First-principles data

crystal  space group  functional  result
ScHfAu2  P4/mmm  r2SCAN  free-carrier plasma energy without interband screening 5.16 eV; smallest principal Drude plasma energy ħω_p 4.93 eV; lowest plasmon energy 12.55 eV; plasmonic figure of merit −ε′/ε″ at 633 nm 0.35; solar absorptance at zero transmittance 43 %; fraction of daylight transmitted by a 10-nm-thick film 49 %
Zr6CoSn2  P-62m  r2SCAN  ρλ along the worst axis 35.9 ×10⁻¹⁶ Ω m²
MnRhP2  Pmc21  HSE06  calculated VBM–CBM gap 0.00 eV
Cd2MnPuO6  R-3  r2SCAN+U  Mn local moment 2.85 Bohr magnetons; Pu local moment 3.45 Bohr magnetons; O local moment -0.04 Bohr magnetons
Ba6PdAg  R-3  r2SCAN  incompressibility 12 GPa
CaAg3Al3  P21/m  r2SCAN  free-carrier plasma energy without interband screening 5.05 eV; smallest principal Drude plasma energy ħω_p 4.37 eV; lowest plasmon energy 11.80 eV; plasmonic figure of merit −ε′/ε″ at 633 nm 0.23; solar absorptance at zero transmittance 32 %; fraction of daylight transmitted by a 10-nm-thick film 16 %
YAu2Si  Pnma  r2SCAN  mean Y Bader volume 14.7 Å3; mean Au Bader volume 23.0 Å3; mean Si Bader volume 15.3 Å3
Zr3Fe7B2  R-3m  r2SCAN  E_form -0.26 eV atom⁻¹
CaLaPt  Amm2  r2SCAN  La quadrupolar coupling magnitude 51.0 MHz; max. NQR freq. (La) 10.1 MHz
AcHCl2  P21/m  r2SCAN  m_h at 7° to [001] 0.71 mₑ; hole effective mass along [010] 3.2 mₑ; hole effective mass m_h* at 7° from the (100) normal 10 mₑ
LaScPd6  P4/mmm  r2SCAN  reflectance (λ = 450 nm) 58 %; reflectance (λ = 550 nm) 54 %; reflectance (λ = 633 nm) 50 %; reflectance (λ = 650 nm) 49 %
Cr2PaMoO8  C2  r2SCAN+U  E_form -2.61 eV atom⁻¹